| Formula | Symmetry | Functional | V/N [Å^3/atom] |
|---|---|---|---|
| Sc3C2 | R-3c | PET-OMAD-S (machine-learned potential) | 14.9 |